Computed values

Compound	Space group	Method	Result
NaIn4Br5	Cmcm	r²SCAN+rVV10	mass per unit volume 4.67 g/cm3; signed distance to the hull of all other phases (positive above) 44 meV per atom; cohesive energy (E_coh) 2.82 eV per atom
BiHf₁₄	R3̄, No. 148	a learned potential, quasi-harmonic to first order, on a structure that the potential relaxed and DFT didn't	coefficient of linear thermal expansion parallel to c at room temperature (machine learning force field) 6.2 ppm/K
CuAg₃F₆	I4/m, No. 87	r²SCAN	mass per unit volume 6.21 g/cm3; signed distance to the hull of all other phases (positive above) 13 meV per atom; cohesive energy (E_coh) 3.21 eV per atom
NiV2Se4	C2/m	r²SCAN	mass per unit volume 6.01 g/cm3; signed distance to the hull of all other phases (positive above) 18 meV per atom
GaCoMn₂	R3̄m, No. 166	r²SCAN	volume per atom 13 Å3/atom
TlNa₂KBr₄	Imma, No. 74	r²SCAN+rVV10	relative Tl(s) contribution to the VB-edge states 42 %
RhPa₂Sb₄	P4̄m2, No. 115	PBE	mass per unit volume 9.87 g/cm3; signed distance to the hull of all other phases (positive above) 6 meV per atom; cohesive energy (E_coh) 4.97 eV per atom; density of states at the Fermi level 0.49 per eV per atom
Li3Fe2O5	C2	r²SCAN+U	calculated Eg 0.6 eV